Calculated properties

GeSi2N4 (No. 6) by PBEsol => lattice parameter a 7.755 Å, lattice parameter b 2.966 Å, c-axis length 7.764 Å